First-principles data

adsorbate-free Ni(111) surface, ordered monolayer of the thiol C2H6S (R-SH → RS* + ½ H2, R = ethyl), 5.5 molecules per nm², 2 per cell; r²SCAN+rVV10 on rev-vdW-DF2 geometries (remark: this kind of calculation missed its lab check; such changes were mostly too negative); work function change upon coating: -1.55 eV
the gas-phase dissociative electron attachment e⁻ + PHBr → PH + Br⁻; r²SCAN-D4//ωB97X-D3(BJ) (remark: not checked against measurements); Eth (thermochemical, 0 K): -0.50 eV
wurtzite GaN (P63mc), Ge on Ga's site next to interstitial H, net spin 1 μB at charge +1 and 0 μB at charge 0, in a metastable form at charge 0; DD-r²SCAN (remark: one charge is never the lowest (negative U); the pair isn't bound at some charges; such barriers missed their lab check, and real ones can be far lower); Marcus activation energy for electron capture by the defect in charge state +1: 0.00 eV; classical hole-capture energy barrier from the crossing of the configuration-coordinate curves, initial charge 0: 1.32 eV; Marcus barrier for hole capture in charge state 0: 1.05 eV
lone Li atom on a free-standing 1H-MoS2 sheet, one layer thick, with Re substituting for one Mo; RPBE on r²SCAN+rVV10 geometries (remark: not checked against measurements); through-plane migration barrier across the sheet from the landing site: 3.35 eV
wurtzite AlN (P63mc), C interstitial, net spin 2 μB at charge 0 and 1 μB at charge -1, in a metastable form at charge 0; HISS (remark: the spin is unsure; such values missed their lab check); PL band width W(0 K) for electron capture by the 0 state: 0.62 eV; photoluminescence linewidth at 0 K for recombination of a valence-band hole with the defect in charge state -1: 0.60 eV
N at the coincidence interface of Mo(110) with N-terminated wurtzite AlN(000-1), one solute atom per 0.84 nm², matched at 6:5 surface cells, rotated by 19.5°, AlN strained by 1.4% and -0.6%; RPBE (remark: the same calculation in r2SCAN missed its lab check; an idealized interface, with no sites tried inside the AlN); Rice-Wang change in cleavage work per impurity atom (negative when embrittling), impurity left on the Mo side of the cleaved interface: -0.96 eV
unsupported 6-cation-layer (100) slab cleaved from ferroelectric o-ZrO2 (Pca21), polar axis c, with 2 HF taken up on each face per 26 Å² cell; one-shot HSE06 on r²SCAN+rVV10 orbitals and geometries (remark: this method missed its lab check; sensitive to the arrangement of H; the k-mesh can miss a band edge); IP (bulk VBM, average of both sides): 8.36 eV
bare TiN(100), reaction Ru(tmm)(CO)3 → Ru(tmm)(CO)2* + CO* (Ru(tmm)(CO)3 = tricarbonyl(trimethylenemethane)ruthenium) at a full inhibitor layer of methanethiol (bound by MeSH → CH3S* + ½ H2; 6.2 per nm²), less one molecule per cell,, 1.78 nm² cell; optB88-vdW//r²SCAN+rVV10 (remark: not checked against measurements; an unconfirmed saddle; other bonds change too); TS energy relative to separated reactants: 1.96 eV; activation barrier relative to the adsorbed state: 2.38 eV; change in transition-state energy on inhibition, inhibited minus uninhibited, most favourable site on each surface: 2.53 eV
homogeneous gas reaction OsO4 + NH3 → OsO2(NH2O)(OH) (addition route); transition-state theory with Eckart tunneling on ωB97M-V//ωB97X-D3(BJ) (remark: not checked against measurements; may be far slower at low pressure); log10 P_rxn (per collision, T = 100 °C, high-pressure limit): -25.7; log10 P_rxn (per collision, T = 200 °C, high-pressure limit): -21.0; log10 P_rxn (per collision, T = 300 °C, high-pressure limit): -18.0; log10 P_rxn (per collision, T = 400 °C, high-pressure limit): -15.8
wurtzite AlN co-doped with In (8.33% of cation sites) and Y (8.33% of cation sites), stress-free, one quasi-random Al40In4Y4N48 cell, single domain; r²SCAN+rVV10 (remark: not checked against measurements); piezoelectric stress constant e33: 1.55 C/m2; piezoelectric stress constant e31: -0.63 C/m2; piezoelectric stress constant e15: -0.38 C/m2; piezoelectric stress constant e31,f of a clamped thin film: -1.16 C/m2
amorphous In-Ga oxide (In:Ga = 3:1), O atom (bonded to 1 In and 2 Ga; 3.82 Å from the defect) at interstitial H (charge +1; as a hydroxyl; nearest metals Ga at 2.5 Å, In at 2.7 Å, Ga at 2.9 Å, Ga at 3.2 Å and In at 3.2 Å); DFT-r2SCAN (remark: such values missed their lab check; a learned potential made the glass); ¹⁷O QCC (C_Q): 6.13 MHz; electric field gradient asymmetry parameter: 0.17
gaseous SnH3(OH), name: trihydrido(hydroxo)tin; r²SCAN-D4//ωB97X-D3(BJ) (remark: not checked against measurements; the ion is at best metastable); adiabatic EA: 0.10 eV; vertical detachment energy of the anion: 1.38 eV
Mo grown pseudomorphically on W(100); rev-vdW-DF2 (remark: the same calculation in r2SCAN+rVV10 missed its lab check on wetting); formation energy per atom of monolayer 1 relative to the unstrained bulk metal (negative = wetting): -0.44 eV; ΔE per atom for adding monolayer 2 from unstrained bulk metal: 0.00 eV; ΔE per atom for adding monolayer 3 from unstrained bulk metal: -0.02 eV; difference in surface energy between the 1 ML-covered and clean substrate, film atoms referenced to the bulk metal: -0.71 J m⁻²; cohesive energy per atom of the first monolayer on the substrate, including film–substrate bonding, vs. free atoms (positive = bound): 7.20 eV; energy per atom for the first ML to go subsurface, under the outermost substrate layer: 0.41 eV
formation of RuH(C6H6)(CH3O) from Ru(C6H6) and CH3OH by gas-phase oxidative addition; PBE0-D3(BJ)//ωB97X-D3(BJ) (ωB97X-V for some structures) (remark: the same calculation in ωB97M-V missed its lab check on activation energies); ΔH‡ (298 K, singlet path, vs. separated reactants): -2.4 kJ mol⁻¹
the gas-phase silylation TiF4 + SiHCl3 → Ti(SiCl3)F3 + HF; ωB97X-D3(BJ); Ti–Si internuclear separation for the new bond in the first-listed product: 2.53 angstrom; Ti-Si Mayer BO (bond formed, product 1): 0.92; Hirshfeld atomic charge of titanium in product 1: 0.65 e; r(H–F) for the bond formed in the second product: 0.93 angstrom; second-product Mayer bond order for the newly created H–F bond: 0.97
α-quartz GeO2 (P3121), defect pair of a missing O atom and the H interstitial, charge 0, spin 1/2, about C1 symmetry, nucleus: O with 2 Ge at 1.74 to 1.79 Å, 4.25 Å from the atom with the most spin; DD-PBE0 on HSE06 geometries (remark: this charge is never the stable one); isotropic ¹⁷O HFCC: -56.4 MHz; anisotropic ¹⁷O hyperfine coupling constant b (A∥ = a + 2b): -11.3 MHz; ¹⁷O quadrupole coupling constant: -6.58 MHz; Voronoi spin population of the atom: 0.065 electrons
fluorinated β-Ga2O3(010) with 11.6 F/nm², reaction Ga* + F* + CH4(g) → Ga(CH3)* + HF(g) at a top Ga atom (originally bonded to 3 F and 2 O), 1.37 nm² cell; rev-vdW-DF2//r²SCAN+rVV10 (remark: not checked against measurements; the surface is metastable, as it has a lower form); ΔE of ligand uptake: 0.76 eV
polar orthorhombic (Pca21) Hf0.5Zr0.5O2 with B on 6.25% of the cation sites and compensating vacancies on 1.56% of the O sites, stress-free, one quasi-random Hf15Zr15B2O63 cell, single domain, axis 1 the long one and 3 along the polarization as counted from fluorite; DFT-PBEsol (remark: not checked against measurements); d33,f of a substrate-clamped film along the c axis: -3.31 pm/V
Ru (P63/mmc), in tension along [10-10], other stresses relaxed; DFT-r2SCAN; Cauchy stress at 1% tensile strain: 4.94 GPa; Cauchy stress at 2.5% tensile strain: 11.8 GPa; Cauchy stress at 5% tensile strain: 21.8 GPa; Cauchy stress at 7.5% tensile strain: 29.5 GPa; Cauchy stress at 10% tensile strain: 35.2 GPa; Cauchy stress at 12.5% tensile strain: 39.0 GPa
added Cs atom in a-Al2O3, charge +1, mean over cells; DFT-r2SCAN (remark: a learned potential made the glass); atoms-in-molecules charge of Cs in the pre-migration state: 0.82 e; N↑ − N↓ in the initial state of migration: 0 μ_B; closest-atom distance from Cs at the starting site for migration: 2.69 angstrom; deformation energy of the glass, initial site of the hop: 0.83 eV
wurtzite AlN co-doped with Mg (16.7% of cation sites) and Si (16.7% of cation sites), stress-free, one quasi-random Al32Mg8Si8N48 cell, single domain; DFT-HSE06 (remark: not checked against measurements); elastic stiffness C11: 374 GPa; elastic stiffness C12: 133 GPa; elastic stiffness C13: 106 GPa; elastic stiffness C33: 345 GPa; elastic stiffness C44: 114 GPa
amorphous InGaZnO4 of low density (5.53 g/cm³), O atom (bonded to 3 In and 1 Ga; 3.61 Å from the defect) at an O vacancy holding one H (charge -1; as H on metal; the missing O was bonded to 4 In; nearest metals In at 1.9 Å, In at 2.0 Å, In at 2.5 Å, In at 2.7 Å and Ga at 3.6 Å); DFT-r2SCAN (remark: not checked against measurements; a learned potential made the glass; metals trap two of the electrons, and in HSE06 such forms are almost never as stable as charge +1; includes a lasting rearrangement of the glass; without the cell's charged background, about 0.2 eV higher per unit of positive charge; with the core hole its sign may differ); ΔEB(O 1s, initial state) with respect to the pristine-film O average: 0.06 eV; defect-induced initial-state shift in the O 1s binding energy of the same atom: -0.57 eV
a shorted capacitor of polar (Pca21) Hf0.5Zr0.5O2 (001) between W(110) electrodes, 8 cation planes thick, ordered alloy, bcc W strained to fit the film, abrupt single-domain model, polarization counted from cubic fluorite, with Ti in place of all the outermost cations at its top interface, polarized toward the top interface; TASK on r²SCAN+rVV10 geometries (remark: not checked against measurements); internal electric field along the film normal (positive along the polarization): 2.2 MV/cm
a free-standing (011) film of 8 cation layers cut from polar orthorhombic (Pca21) HfO2, polar axis c, with 1 × (NH2⁻ added on the positive face and H⁺ added on the negative face) per 37 Å² cell; r²SCAN+rVV10 (remark: not checked against measurements; sensitive to the arrangement of H; the k-mesh can miss a band edge); electron affinity from the bulk CBM at the positive polar surface: 2.15 eV; depth of the bulk conduction band minimum below the vacuum level of the negative polar face: 1.18 eV
gas-phase reaction AsH2(NiPr2) → AsH2(NHiPr) + propene; r²SCAN-D4//PBE0-D3(BJ) (remark: not checked against measurements); reaction enthalpy at 298 K: 60.8 kJ mol⁻¹
H2 as a molecular interstitial in an amorphous oxide with cation composition In:Zn = 1:3; DFT-HSE06 (remark: a learned potential made the glass; not checked against measurements); site-to-site standard deviation of the lowest barrier for splitting H2 into one metal-bonded hydrogen and a hydroxyl group in a single hop (sites beside voids, charge 0): 0.15 eV; σ of the lowest single-hop migration energy Em of H2 over void-adjacent sites (q = 0): 0.55 eV
gaseous W(OH)3, name: trihydroxotungsten; binary-encounter-Bethe (BEB) theory on Hartree-Fock orbitals with an ωB97M-V threshold (remark: not checked against measurements; Hartree-Fock's electronic state may differ from DFT's; a ground state's spin is unsure); maximum total electron ionization cross section σ_max: 10.5 Å²; electron ionization (EI) cross-section peak energy: 86 eV
amorphous Al2O3 surface with OH at an areal density of 7.2 nm⁻², F atom (in ClF; bonded to Cl) of reacted ClF3 (split into ClFO (with O from the slab, with no bond to the surface) and 2 × F (on Al)), coverage 0.90 per nm²; r²SCAN on r²SCAN+rVV10 geometries (remark: one small patch, and a learned potential made the glass; the surface is metastable, as it has a lower form; other products may be lower; less sure, as electrons probably drifted into a level that the hole pulls down); Bader charge of F with the core hole (hole charge included): 0.11 e; core-hole-induced increase in the adsorbate's Bader electron count (overestimates CT): 0.43
α-quartz SiO2(10-10) with 7.6 vicinal silanols per nm², etch step (*O)3Si(OH) + HCl(g) → (*O)3SiCl + H2O(g) (HCl replacing OH), 1.31 nm² cell; HSE06-D3(BJ)//r²SCAN+rVV10; theoretical electronic gap of the starting thin slab model, counting surface states: 7.54 eV; vacuum-referenced highest occupied eigenvalue of the slab prior to the step: -9.41 eV; position of the slab's lowest empty level prior to reaction, with the vacuum level set to zero: -1.87 eV; theoretical gap between the highest occupied and lowest unoccupied levels of the thin slab at the TS, including surface states: 7.00 eV; theoretical E_LUMO − E_HOMO of the reacted thin slab (surface states counted, any gas product removed): 7.24 eV; slab HOMO energy vs. vacuum after reaction, with any gas-phase product removed: -9.12 eV
amorphous In-Ga-Zn oxide (In:Ga:Zn = 4:1:1), O atom (bonded to 3 In and 1 Zn at 2.01 to 2.27 Å), defect-free, quenched sample 2; LAK on r²SCAN geometries (remark: such values missed their lab check; a learned potential made the glass); ¹⁷O QCC (C_Q): -1.20 MHz
isolated H⁰–Sb⁰ atom pair, lowest electronic state found, relative to the separate atoms; scalar-relativistic LDA (remark: not checked against measurements); pair interaction energy at an interatomic distance of 0.25 Å: 674.2 eV; pair interaction energy at an interatomic distance of 0.3 Å: 455.5 eV; pair interaction energy at an interatomic distance of 0.35 Å: 315.2 eV; pair interaction energy at an interatomic distance of 0.4 Å: 223.2 eV; pair interaction energy at an interatomic distance of 0.45 Å: 161.9 eV; pair interaction energy at an interatomic distance of 0.5 Å: 120.2 eV
BaTiO3(001) thin-film capacitor (polar tetragonal P4mm phase) with Co-terminated CoAl(001) electrodes at zero bias (short circuit), 16 cation planes thick, ending in TiO2 below and BaO above, CsCl-type CoAl strained to fit the film, abrupt single-domain model, polarized away from the top interface, planes counted from the interface that the polarization points away from; r²SCAN+rVV10 (remark: not checked against measurements); LDOS at EF (cation plane 1): 0.019 per eV per cation; LDOS at EF (cation plane 2): 0.023 per eV per cation; LDOS at EF (cation plane 3): 0.0010 per eV per cation; LDOS at EF (cation plane 4): 0.0011 per eV per cation; LDOS at EF (cation plane 5): 1.9e-05 per eV per cation; LDOS at EF (cation plane 6): 0.00012 per eV per cation